r2SCAN gives the fault with a displacement of approximately [0.65 -0.62 0.57] that started as the 1/2[1 $\bar{1}$ 1] antiphase boundary on the (2 3 1) plane of CsCl-type OsAl (remark: not checked against measurements; it slid to another displacement vector as it relaxed) an excess energy per unit area of the APB of 0.501 J/m2.